Calculated properties

formula	symmetry	system	functional	E_rel (reference: P3m1 ordering, 40% unlike pairs) [meV/atom]
trigonal AlGaIn₂N₄	P3m1	ordered P3m1 structure with 20% unlike-atom pairs	MACE-MPA-0+D3(BJ) (machine-learned potential)	8.569